Calculated properties

compound & case & theory & remark & result \\
\hline
hydroxylated m-ZrO2(-111) surface (4.5 bridging OH/nm²) & MoCl5 adsorbed on a full inhibitor layer of butylphosphonic acid (bound by BuPO3H2 + OH* → PC4H10O3* + H2O; 4.5 per nm²), less one molecule per cell,, 1.33 nm² cell & HSE06-D3(BJ)//r2SCAN+rVV10 & not checked against measurements; the reference layer relaxed to a lower form & molecular ΔE_ads (negative for binding) -0.83 eV \\
near-interface V_O, amorphous SiO2 on 1L MoS2 & 1.8 Å into the amorphous SiO2 from interface 1, at a site bonded to 2 Si & HSE06+D3(BJ) & one site in one model; one charge is only metastable; not converged with the cell's size; this method missed its lab check; includes rebonding & mass-weighted atomic displacement on charge capture or emission, ΔQ (+1/0) 52.7 amu^½ Å \\
F⁻ + SeOF2⁺ ion-pair channel of gas-phase SeOF3 under electron impact & - & B2GP-PLYP-D3(BJ)//ωB97X-D3(BJ) & not checked against measurements & 0 K thermochemical threshold energy 9.35 eV \\
gas-phase dissociative ionization e⁻ + Ni(EtCp) → Ni + EtCp⁺ + 2 e⁻ & - & r2SCAN-D4//ωB97X-D3(BJ) & not checked against measurements; an electronic state is unsure; a ground state's spin is unsure & 0 K thermochemical threshold energy 10.40 eV \\
gaseous Mo(tBu)Cl5 & name: (tert-butyl)pentachloromolybdenum & ωB97M-V//ωB97X-D3(BJ) & not checked against measurements; spin-contaminated; lacks the spin-orbit correction & vertical detachment energy of the isomerized anion 2.70 eV \\
the gas-phase dissociative ionization e⁻ + IrO2F2 → IrO2F⁺ + F + 2 e⁻ & - & ωB97M-V//ωB97X-D3(BJ) & not checked against measurements & 0 K thermochemical threshold energy 13.02 eV \\
aqueous conversion of [Ti(OH)3(H2O)3] (octahedral, doublet) to [Ti(OH)3(H2O)2] (trigonal bipyramidal, doublet) & balanced by liquid water & PBE0-D3(BJ)/SMD//B3LYP-D4 with no outer waters & not checked against measurements & standard Gibbs energy change at 25 °C -5.0 kJ/mol \\
addition channel of the gas-phase MoO2I2 + SiH2Cl2 reaction leading to MoO(SiH2ClO)ClI2 & - & r2SCAN-D4//ωB97X-D3(BJ) & not checked against measurements & ΔHr(T = 298 K) -17.5 kJ/mol \\
amorphous In-Ga-Zn-O (In:Ga:Zn = 2:2:1) & O atom (bonded to 1 In, 1 Ga and 1 Zn at 1.80 to 2.13 Å), defect-free, quenched sample 6 & LAK on r2SCAN geometries & such values missed their lab check; a learned potential made the glass & ¹⁷O QCC (C_Q) 4.64 MHz \\
an N dangling bond (backed by two Si) near the interface of Si3N4 on Si(001) & 3.0 Å into the amorphous Si3N4 from interface 1, total charge 0, reaction: N• + H2 → N-H + H & HISS & one path at one site in one model; the released atom ends up bonded, not free; an end point may not be fully relaxed; more than one step, with one saddle converged; not checked against measurements & saddle-point energy relative to the neutral dangling bond and H2 at infinite separation 0.73 eV \\
CH2NH2* dissociation to CHNH2* + H* on the CoAl(110) surface exposing both Al and Co & - & r2SCAN+rVV10//rev-vdW-DF2 & the same calculation in rev-vdW-DF2 missed its lab check; the slab's lower magnetic state isn't used & activation energy (Ea) relative to the adsorbed reactant state 0.23 eV \\
Si40O40N18C10H14 model of amorphous SiOCN with 11 at.% hydrogen & one HF molecule, at one cell's bottleneck, in a ring of 12 Si, 1 C, 5 N and 6 O atoms, centred 2.33 Å from the nearest atom of the undisturbed glass, closest contact H to H 1.78 Å & rev-vdW-DF2 on r2SCAN+rVV10 geometries & not checked against measurements; the glass is a bond-switching model; for the intact gas, which may also react with the glass; one of the path's saddles is unconfirmed, so the barrier may be too low & permeation barrier (highest point on the lowest-barrier path through the glass, relative to the free gas) -0.10 eV; migration energy Em (deepest site to the peak of the lowest-barrier path across the glass) 0.64 eV \\
cubic In2O3 & v_In, charge +2, spin 3/2, on the In site with 6 O at a mean 2.19 Å, about C2 symmetry, nucleus: In with 6 O at 2.12 to 2.47 Å, 4.16 Å from the atom with the most spin, mean of 2 alike & HSE06 & a lower, rearranged state exists; the state is in doubt; the ground state is unsure; the isotropic part lacks core polarization & smallest-magnitude principal value of the ¹¹⁵In hyperfine tensor -10.2 MHz; A(¹¹⁵In) principal value (second largest in magnitude) -10.9 MHz; largest-magnitude principal component of the indium-115 hyperfine interaction -11.1 MHz \\
aqueous oxidation of the Si-Si bond of Si(SiH3)2(OH)-SiH3 (a cluster model of silicon) by peracetic acid with HF & 3 further explicit waters, etchant at 1 mol/L, its parts already together, multistep oxidation & ωB97M-V/SMD//B3LYP-D4 & this method missed its lab check & gas-phase electronic energy term in the Gibbs free energy barrier ΔG‡ at 25 °C 58.7 kJ/mol; continuum solvation contribution to the Gibbs energy of activation at 25 °C -31.9 kJ/mol; zero-point correction to the Gibbs free energy barrier at 25 °C 3.6 kJ/mol; ΔH‡_thermal (25 °C, excl. ZPE) -2.5 kJ/mol; −TΔ‡S (25 °C) 60.1 kJ/mol \\
zircon-type HfSiO4 & v_Si, net spin 1 μB at charge -1 and 2 μB at charge -2, in a metastable form at charge -1 & HISS & may be a broken-symmetry spin state; one charge is never the lowest (negative U); the spin is unsure; such values missed their lab check & Eem for electron capture at q = -1 (vertical, if radiative) 3.55 eV; E_abs for electron photoemission to the conduction band from q = -2 (vertical) 6.87 eV; vertical emission energy for radiative hole capture at charge state -2 1.34 eV; E_abs for hole photoemission to the valence band from q = -1 (vertical) 4.66 eV \\
otherwise H-terminated 1 ML Ge on Si(001)-(2×1) & reaction Cl* + H* → HCl(g) (recombinative desorption) with one atom from each of two neighbouring top atoms that aren't dimerised (GeH-Cl and GeH-H), 2.36 nm² cell & r2SCAN+rVV10 & - & ΔZPE of reaction (to separated products) -0.06 eV \\
CCHCHCHCO* → CCHCCHCO* + H* on Co(0001) & - & harmonic transition-state theory on r2SCAN+rVV10//rev-vdW-DF2 & the same calculation in rev-vdW-DF2 missed its lab check on barriers; its magnetic state may differ from rev-vdW-DF2's & log10 of the forward rate coefficient in s⁻¹ at 200 °C 6.9; log10 of the forward rate coefficient in s⁻¹ at 300 °C 8.0; log10 of the forward rate coefficient in s⁻¹ at 400 °C 8.8; log10(k_rev/s⁻¹) at 300 °C, per site at unit coverages 8.0 \\
gas-phase dissociative ionization e⁻ + SiCl2(NMe3) → SiCl(NMe3) + Cl⁺ + 2 e⁻ & - & r2SCAN-D4//ωB97X-D3(BJ) & not checked against measurements & 0 K thermochemical threshold energy 17.40 eV \\
amorphous indium zinc oxide with an atomic In:Zn ratio of 1:1 & Zn atom (bonded to 4 O; 2.91 Å from the defect) at interstitial H (charge -1; as a hydroxyl; nearest metals In at 2.6 Å, In at 2.7 Å, In at 2.7 Å, Zn at 2.9 Å and Zn at 3.1 Å) & r2SCAN & not checked against measurements; a learned potential made the glass; metals trap two of the electrons, and in HSE06 such forms are almost never as stable as charge +1; includes a lasting rearrangement of the glass; without the cell's charged background, about 0.2 eV higher per unit of positive charge; with the core hole its sign may differ & initial-state Zn 1s binding energy relative to the average for zinc in the defect-free film -0.08 eV; initial-state chemical shift of the Zn 1s XPS binding energy from the same atom's defect-free value 0.07 eV \\
gas-phase dissociative electron attachment e⁻ + WO(NMe2) → W(NMe2)⁻ + O & - & B2GP-PLYP-D3(BJ)//ωB97X-D3(BJ) & not checked against measurements & 0 K thermochemical threshold energy 7.19 eV \\
otherwise hydrogen-saturated 2×1 silicon (001) surface & gain peak (mostly the symmetric Si-H stretch of SiH3 bonded to Ge) in the infrared difference spectrum (after less before, reacting groups only, field normal to the surface, 20 cm-1 line width) of the step Si2H6(g) → SiH3* + SiH3* (at neighbouring atoms of two dimers in one row (bare Si and bare Ge)), 2.4 nm² cell & r2SCAN+rVV10 & the product may have lower forms & harmonic wavenumber 2202 1/cm \\
GaN & Ni_Ga, charge 0, spin 3/2, about C3v symmetry, nucleus: Ga with 4 N at 1.94 to 1.95 Å, 3.18 Å from the atom with the most spin, mean of 6 alike & PBEsol on HSE06 geometries & the isotropic part lacks core polarization & A_iso(⁶⁹Ga) 0.22 MHz; anisotropic part (A∥ − a_iso)/2 of the ⁶⁹Ga hyperfine interaction 1.15 MHz \\
Ir(111)-(2×2) with 0.25 ML of O in fcc sites & C atom (bonded to H and 2 C, and to Ir of the surface) of intact adsorbed acetylacetone (enol), coverage 0.98 per nm² & PBEsol ΔSCF on r2SCAN+rVV10 geometries & its lab check passed, but had no case like this; a bond of the surface opens & C 1s binding energy (referenced to the Fermi level, calibrated to one measured line) 283.56 eV \\
AlN & O_i, charge -2, no free-carrier scattering, 1e20 defects/cm³, averaged over directions & r2SCAN + T-matrix and Boltzmann transport & this method missed its lab check on dopants that give free carriers; the defect's scattering is probably a little low & kL (T = 200 K) 166 W/m-K; kL (T = 400 K) 95.5 W/m-K; kL (T = 600 K) 70.7 W/m-K \\